Q: What does r²SCAN give for v_C–H_i in 4H-silicon carbide (P63mc, No. 186) (4H polytype, charge +1, Cs symmetry, atom: the defect's H, with 2 Si as neighbours) (remark: may depend on the cell's size and k-points)?
A: The highest single-atom vibrational wavenumber with all other atoms frozen is 1588 cm^-1, the Einstein-oscillator wavenumber ν̃_E for one atom vibrating along its second-stiffest axis in an otherwise rigid lattice is 897 cm^-1 and the ν̃_E (softest axis, all other atoms fixed) is 885 cm^-1.